Crystal & Symmetry & System & Theory & Remark & Formation energy [eV] \\
\hline
ordered Ba0.5Ca0.5SnO3 & Pmn21, #31 & neutral vacancy on the O sublattice (V_O) (site 1 of 4), supercell size: 40 atoms, reference: pure elements & MACE-MPA-0+D3(BJ) (machine-learned potential) & - & 4.04 \\
Al5AsSb4 & I-4 & neutral Al vacancy (next to 4 Sb), 40-atom cell, from the pure elements & LDA & doubtful: it includes the strain energy of another functional's geometry & 2.82 \\